First-principles data

Calculations on a neutral Pd antisite on the Ti site (PdTi) in TiPdNi4 [No. 216] (24-atom cell) with r²SCAN yield a mean outward shift of the defect site's first shell of neighbours of 0.016 Å and a largest shift of a host atom of 0.030 Å.